Simulation summary

* monoclinic CsMgAlTe3 [C2/c]: r2SCAN+rVV10 magnetic moment per atom 0.00 Bohr magnetons per atom
* rhombohedral NaHoGe2Te4 [R3m]: r2SCAN+rVV10 (remark: 4f moments left out) magnetic moment per atom 0.00 Bohr magnetons per atom
* TlCa2Mo2ReO12 [I41/a]: r2SCAN magnetic moment per atom 0.00 Bohr magnetons per atom
* ScMn2Fe4In2Sn4 [Cmmm]: r2SCAN (remark: the magnetic order is undecided) magnetic moment per atom 0.00 Bohr magnetons per atom
* trigonal Hf2Ru [P-3m1]: PBEsol magnetic moment per atom 0.00 Bohr magnetons per atom
* tetragonal Be2GaPN4 [I-42m]: r2SCAN magnetic moment per atom 0.00 Bohr magnetons per atom
* tetragonal CsPd2As2 [I4/mmm]: r2SCAN magnetic moment per atom 0.00 Bohr magnetons per atom
* hexagonal B9C2N9 [P-6m2]: r2SCAN+rVV10 magnetic moment per atom 0.00 Bohr magnetons per atom
* trigonal NiPtSi3 [P-3m1]: r2SCAN magnetic moment per atom 0.00 Bohr magnetons per atom
* orthorhombic Cr2IrPt [Cmcm]: r2SCAN magnetic moment per atom 0.00 Bohr magnetons per atom
* orthorhombic Ti2Ir2Au2Al [Amm2]: r2SCAN (remark: the magnetic order is undecided) magnetic moment per atom 0.00 Bohr magnetons per atom
* tetragonal Ni12Cu5Zn5InTe2 [P4/mmm]: r2SCAN magnetic moment per atom 0.00 Bohr magnetons per atom
* Zr5Sn3N [P63/mcm]: r2SCAN magnetic moment per atom 0.00 Bohr magnetons per atom
* AgMgAlTe3 [C2221]: r2SCAN+rVV10 magnetic moment per atom 0.00 Bohr magnetons per atom
* tetragonal Be5CN2 [I-4m2]: r2SCANh magnetic moment per atom 0.00 Bohr magnetons per atom
* rhombohedral Ge4TeSe3 [R3m]: r2SCANh magnetic moment per atom 0.00 Bohr magnetons per atom